First-principles data

Mg2HgCdTe4 (I-4) | r2SCAN+rVV10 | shear modulus: 13 GPa | Young's modulus: 36 GPa
NiCoO₂ (R3̄m) | r2SCAN | shear modulus: 83 GPa | Young's modulus: 220 GPa
B₂₉P (P1), non-spin-polarized | r2SCAN | shear modulus: 199 GPa | Young's modulus: 447 GPa
Sc₃Fe₃GaGe₂ (P6̄2m) | r2SCAN | shear modulus: 70 GPa | Young's modulus: 172 GPa